{"compound": "CsWO3(OH)", "space_group": "P21", "method": "r²SCAN", "atomic volume [Å3/atom]": 18.2}
{"compound": "CsScS2", "space_group": "R-3m", "method": "r2SCAN+rVV10", "atomic volume [Å3/atom]": 25.5}
{"compound": "Pb3Cu2Si2S8", "space_group": "C2", "method": "r2SCAN+rVV10", "atomic volume [Å3/atom]": 22.6}
{"compound": "TlAsO2", "space_group": "Cc", "method": "r2SCAN+rVV10", "atomic volume [Å3/atom]": 18.6}